Computed values

## Mo-Rh-Ni compound Mo<sub>2</sub>RhNi (Pmmn), (001) biaxial strain, ε = +0.75%
DFT (PBEsol) results
density of states within about 0.2 eV of the Fermi energy: 0.684 states/eV per atom
E<sub>strained</sub> − E<sub>unstrained</sub>: 2.338 meV atom⁻¹
mean in-plane stress σ<sub>∥</sub> (positive = tensile): 3.748 GPa

## W-Ru compound W<sub>2</sub>Ru<sub>5</sub> (R-3m), +2.4% equibiaxial strain in (0001), other strain components zero
DFT (PBEsol) results
density of states within about 0.2 eV of the Fermi energy: 1.174 states/eV per atom
E<sub>strained</sub> − E<sub>unstrained</sub>: 36.26 meV atom⁻¹
mean in-plane stress σ<sub>∥</sub> (positive = tensile): 15.96 GPa

## V2CrMo (P4/mmm)
rMS-RPBEl results
density of states within about 0.2 eV of the Fermi energy: 0.845 states/eV per atom
⟨v<sub>F</sub>⟩: 5.147 10⁵ m/s

## Ni-Au-Sn compound NiAuSn<sub>8</sub> (C222), -3% equibiaxial strain in (001), other strain components zero
LAK results
density of states within about 0.2 eV of the Fermi energy: 0.326 states/eV per atom

## titanium nickel silicide TiNi<sub>2</sub>Si<sub>6</sub> (P-3m1), (0001) biaxial strain, ε = -1%
hybrid DFT (HSE06) results
density of states within about 0.2 eV of the Fermi energy: 0.255 states/eV per atom

## Ta2Zn2C (R-3m)
DFT (PBEsol) results
density of states within about 0.2 eV of the Fermi energy: 0.402 states/eV per atom
polycrystalline shear modulus in the Voigt-Reuss-Hill approximation: 39.17 GPa
Young's modulus (Voigt–Reuss–Hill average): 107.8 GPa
C11: 264.1 GPa
C12: 138.4 GPa
C13: 76.29 GPa

## Ir-Ni compound Ir<sub>8</sub>Ni (I4/mmm)
mTASK results
density of states within about 0.2 eV of the Fermi energy: 1.008 states/eV per atom

## GaGeHf<sub>4</sub>Si<sub>2</sub> (P-6m2)
OFR2 results
density of states within about 0.2 eV of the Fermi energy: 0.436 states/eV per atom

## cerium manganese copper silicide Ce<sub>2</sub>MnCuSi<sub>4</sub> (Amm2)
MS-B86bl results
density of states within about 0.2 eV of the Fermi energy: 1.060 states/eV per atom
spin polarisation near the Fermi level: -6.66 %
largest on-site spin moment: 1.987 μ_B

## Fe-Co-Ni compound Fe<sub>5</sub>Co<sub>2</sub>Ni (R3m)
HSEsol results
density of states within about 0.2 eV of the Fermi energy: 0.262 states/eV per atom
spin polarisation near the Fermi level: -14.06 %
largest on-site spin moment: 3.254 μ_B

## Mn-Ru-Ga compound MnRu<sub>3</sub>Ga<sub>4</sub> (P4/mmm)
hybrid DFT (HSE06) results
density of states within about 0.2 eV of the Fermi energy: 0.233 states/eV per atom
spin polarisation near the Fermi level: -1.73 %
largest on-site spin moment: 4.285 μ_B

## La-Mg-Sc compound La<sub>3</sub>Mg<sub>4</sub>Sc (P4/mmm)
DFT (r2SCAN) results
density of states within about 0.2 eV of the Fermi energy: 1.090 states/eV per atom

## Ag-Pd-Al compound Ag<sub>2</sub>PdAl<sub>3</sub> (P3m1)
AM05 results
remark: doubtful
density of states within about 0.2 eV of the Fermi energy: 0.295 states/eV per atom

## Ni-Sn-Bi compound NiSnBi (R-3m)
r2SCAN-L results
density of states within about 0.2 eV of the Fermi energy: 0.350 states/eV per atom

## Ta2Ir5Co (Amm2)
rSCAN results
density of states within about 0.2 eV of the Fermi energy: 0.447 states/eV per atom

## Ti-Fe compound Ti<sub>4</sub>Fe (I4/m)
r2SCAN-L results
density of states within about 0.2 eV of the Fermi energy: 1.300 states/eV per atom